DFT results

| Crystal | Case | Functional | Remark | Molecular E_ads, negative for exothermic adsorption [eV] |
|---|---|---|---|---|
| a-Si3N4 surface bearing 4.3 NH2 groups and 4.3 NH groups per nm² | tetraisopropoxohafnium adsorbed on a full inhibitor layer of acetylacetone (enol) (bound by Hacac + NH2* → C5H7O2* + NH3; 3.4 per nm²), slab cell with a surface area of 1.16 nm² | optB88-vdW//r2SCAN+rVV10 | not checked against measurements; crowded by its periodic images; one patch of a glass that a learned potential made; the slab has a lower form | -1.64 |
| amorphous SiO2 with 4.1×10¹⁴ OH/cm² | RuO4 adsorbed on a full inhibitor layer of 1,2,4-triazole (bound by triazole + OH* → C2H2N3* + H2O; 3.4 per nm²), less one molecule per cell,, slab cell with a surface area of 1.45 nm² | rev-vdW-DF2//r2SCAN+rVV10 | not checked against measurements; one patch of a glass that a learned potential made; the slab has a lower form | -0.40 |
| bare W(110) | butylamine adsorbed, 1.13 nm² cell | optB88-vdW//r2SCAN+rVV10 | not checked against measurements | -1.64 |
| amorphous Al2O3 with 7.2×10¹⁴ OH/cm² | MoO2Cl2 adsorbed on a full inhibitor layer of pyrrole (bound by pyrrole + OH* → C4H4N* + H2O; 2.7 per nm²), less one molecule per cell,, slab cell with a surface area of 1.11 nm² | rev-vdW-DF2//r2SCAN+rVV10 | not checked against measurements; one patch of a glass that a learned potential made; the slab has a lower form | -1.08 |
| bare TiN(100) | MoO2Cl2 adsorbed on a full inhibitor layer of trimethoxy(phenyl)silane (bound by SiPh(OMe)3 → SiC8H11O2* + CH3O*; 1.1 per nm²), 1.78 nm² cell | r2SCAN+rVV10 | not checked against measurements; its electronic state is in doubt | -5.22 |
| bare Ru(0001) | (diisopropylamino)silane adsorbed on a full inhibitor layer of butanethiol (bound by BuSH → C4H9S* + ½ H2; 5.7 per nm²), less one molecule per cell,, 1.57 nm² cell | rev-vdW-DF2//r2SCAN+rVV10 | not checked against measurements | -0.52 |